Compound & Theory & Remark & Result \\
\hline
amorphous Ge9Ga7Se46.2S37.8 & r2SCAN+D3 & a learned potential made the glass & computed E$_{g}$ (without band tails) 1.81 eV \\
non-crystalline Si–B–Ca–O (25.4 at.% Si, 7.8 at.% B, 2.1 at.% Ca and 64.7 at.% O) & r2SCAN & a learned potential made the glass & static relative permittivity 4.16 \\
non-crystalline BN:H (46 at.% B, 46 at.% N and 8 at.% H, mass density 2.975 g cm⁻³) & r2SCAN+rVV10 & a learned potential made the glass & elastic modulus (E) 469 GPa; average coordination number 3.61; average nearest-neighbor bond length 1.533 Å; energy of formation from the elements -0.847 eV per atom; mean normal stress (positive in compression) 12 GPa \\
a-Zr$_{4}$Al & r2SCAN & a learned potential made the glass & mass density (ρ) 5.949 g/cc; average coordination number 12.1; average nearest-neighbor bond length 3.138 Å; energy of formation from the elements -0.0908 eV per atom \\
amorphous Sb45Si20Ge5Te30 & r2SCAN with HSE06's shift & a learned potential made the glass & refractive index at 1550 nm 4.844 \\
non-crystalline Zn–Mg–Sn–O (33.8 at.% Zn, 7 at.% Mg, 6.1 at.% Sn and 53.1 at.% O) & r2SCAN with HSE06's shift & a learned potential made the glass & refractive index at 633 nm 2.015 \\
non-crystalline Si–Y–Al–O (18.2 at.% Si, 13.1 at.% Y, 5.1 at.% Al and 63.6 at.% O) & r2SCAN & a learned potential made the glass & form. energy -3.26 eV per atom \\
non-crystalline Zr–La–O–N (31.6 at.% Zr, 2.7 at.% La, 62.4 at.% O and 3.3 at.% N) & r2SCAN+rVV10 & a learned potential made the glass & mass density (ρ) 5.569 g/cc; elastic modulus (E) 137 GPa; average coordination number of the cations 6.48; average nearest-neighbor bond length 2.166 Å; energy of formation from the elements -3.57 eV per atom \\
non-crystalline GeTeSe (atomic ratio Ge:Te:Se = 44:50:6) & r2SCAN with HSE06's shift & a learned potential made the glass; this method failed a lab check: Tauc gap, between like materials & computed Tauc optical gap 0.385 eV \\
non-crystalline Si–Al–O (20.5 at.% Si, 15.4 at.% Al and 64.1 at.% O) & r2SCAN & a learned potential made the glass & static relative permittivity 5.32 \\
non-crystalline Al–Y–Si–B–O–N (16.1 at.% Al, 10.9 at.% Y, 10.5 at.% Si, 6.1 at.% B, 28.2 at.% O and 28.2 at.% N) & r2SCAN+rVV10 & a learned potential made the glass & mass density (ρ) 3.623 g/cc; elastic modulus (E) 143 GPa; average coordination number of the cations 4.48; average nearest-neighbor bond length 1.961 Å; energy of formation from the elements -2.28 eV per atom \\
non-crystalline GeSiS$_{3}$ & a learned potential & - & mass density (ρ) 2.287 g/cc; atomic density (N) 34.97 atoms/nm³; average coordination number 2.752 \\
amorphous Ga52Ge28W20 oxide & r2SCAN+rVV10 & a learned potential made the glass & mass density (ρ) 4.879 g/cc; elastic modulus (E) 58.2 GPa; average coordination number of the cations 4.47; average nearest-neighbor bond length 1.838 Å; energy of formation from the elements -1.95 eV per atom \\
amorphous Zr50Pb27Ti23 oxide & r2SCAN & a learned potential made the glass & static relative permittivity 24.6 \\
amorphous Si54Al24Ta22 oxynitride with 15% N & r2SCAN & a learned potential made the glass & computed E$_{g}$ (with band tails) 2.77 eV \\
amorphous Al40.5Y36Si12.5La11 oxide & r2SCAN & a learned potential made the glass & form. energy -3.421 eV per atom \\